First-principles data

LaPbAlNbO6 (F-43m), -3% biaxial strain in the (001) plane | DFT (r2SCAN) | density: 7.948 g/cm^3 | average nearest-neighbor distance ⟨dNN⟩: 2.047 Å | shortest Al nearest-neighbour distance: 1.832 Å | distance from Al to its farthest first-shell neighbor: 1.978 Å | (001) out-of-plane strain: 3.242 %
Mg2YVO6 (magnesium yttrium vanadium oxide) (No. 9) | DFT (PBE) | density: 3.715 g/cm^3 | average nearest-neighbor distance ⟨dNN⟩: 1.913 Å | cell parameter a: 11.20 Å | length of lattice vector b: 8.244 Å | lattice parameter c: 5.914 Å | β angle of the conventional unit cell: 111.3 deg
Nb-Al compound NbAl5 (No. 167) | DFT (PBEsol) | density: 3.925 g/cm^3 | average nearest-neighbor distance ⟨dNN⟩: 2.737 Å | cell parameter a: 5.019 Å | lattice parameter c: 26.51 Å | average nearest-neighbor distance at the 12-coordinate Nb site: 2.827 Å
PbSiGe2 (No. 46), C2-ordered | DFT (PBEsol) | density: 6.077 g/cm^3 | average nearest-neighbor distance ⟨dNN⟩: 2.488 Å | cell parameter a: 8.368 Å | length of lattice vector b: 8.425 Å | lattice parameter c: 11.80 Å
ZrSiC2 (P63mc) | DFT (PBEsol) | density: 4.519 g/cm^3 | average nearest-neighbor distance ⟨dNN⟩: 1.951 Å | cell parameter a: 3.357 Å | lattice parameter c: 10.79 Å | average nearest-neighbor distance at the 4-coordinate Zr site: 2.130 Å
HfWVC3 (P-3m1), P-3m1 order with 33% unlike pairs | DFT (PBE) | density: 11.70 g/cm^3 | average nearest-neighbor distance ⟨dNN⟩: 2.175 Å | cell parameter a: 3.120 Å | lattice parameter c: 15.12 Å
Sc3YGaN5 (Cm) | DFT (PBEsol) | density: 5.212 g/cm^3 | average nearest-neighbor distance ⟨dNN⟩: 2.176 Å | cell parameter a: 10.49 Å | length of lattice vector b: 3.177 Å | lattice parameter c: 7.855 Å | β angle of the conventional unit cell: 117.7 deg
ordered PbSe0.5Te0.5 (No. 8) | DFT (PBEsol) | density: 8.361 g/cm^3 | average nearest-neighbor distance ⟨dNN⟩: 3.099 Å | cell parameter a: 23.03 Å | length of lattice vector b: 4.436 Å | lattice parameter c: 7.682 Å | β angle of the conventional unit cell: 109.5 deg